Calculated properties

crystal  symmetry  functional  remark  DOS within ~0.4 eV of E_F [states/eV per atom]
D03-type V₃Al  -  r²SCAN  doubtful: the average over energy may be far from the value at the Fermi level itself, and can even change the other way  1.013
AuSn₃Sb  P2₁/c, No. 14  HSEsol  -  0.337